Simulation summary

Q: What does optB88-vdW give for the orthorhombic SrMgGe3 (110) surface (Cmcm, #63) (8.5 Å thick film)?
A: The E_vac − E_F is 2.5 eV.

Task: estimate the r2SCAN result for the tetragonal Cr2Rh3Zn (110) surface (P4/mmm, #123) (6.3 Å thick film) (remark: doubtful).
Answer: E_vac − E_F 4.5 eV

Task: estimate the r2SCAN result for the tetragonal Zr2RuPd (110) surface (P4/mmm, #123) (9.1 Å thick film).
Answer: E_vac − E_F 4.0 eV

Q: What does MS-B86bl give for the tetragonal CaRhNiSi2 (100) surface (I-4m2, #119) (5.9 Å thick film)?
A: The E_vac − E_F is 3.9 eV.

Q: What does r2SCAN+rVV10 give for the tetragonal SrNi2Ge2 (101) surface (I4/mmm, #139) (11.5 Å thick film)?
A: The E_vac − E_F is 4.5 eV.

Q: What does BEEF-vdW give for a (001)-oriented film of ScNbGe (~7 Å thick, indexed on the ordered crystal's axes, outermost Sc replaced by La)?
A: The E_vac − E_F is 2.9 eV.

Q: What does PBEsol give for the (10-10) surface of Ca6AuSb2 (P-62m) (7.1 Å film)?
A: The E_vac − E_F is 2.9 eV.

Q: What does PBEsol give for the tetragonal MgLaIrGe2 (100) surface (I-4m2, #119) (10.4 Å thick film)?
A: The E_vac − E_F is 3.7 eV.

Task: estimate the r2SCAN result for the orthorhombic TiTaPtAl3 (110) surface (Amm2, #38) (8.2 Å thick film).
Answer: E_vac − E_F 4.2 eV

Q: What does PBEsol give for the monoclinic V7W2Mo2 (100) surface (C2/m, #12) (5.4 Å thick film)?
A: The E_vac − E_F is 3.7 eV.

Q: What does HSE12 give for the tetragonal Cu8Si (100) surface (I4/mmm, #139) (3.8 Å thick film)?
A: The E_vac − E_F is 3.9 eV.

Q: What does r2SCAN give for the tetragonal Fe4Co3Pd (110) surface (I41/amd, #141) (10.2 Å thick film)?
A: The E_vac − E_F is 4.8 eV.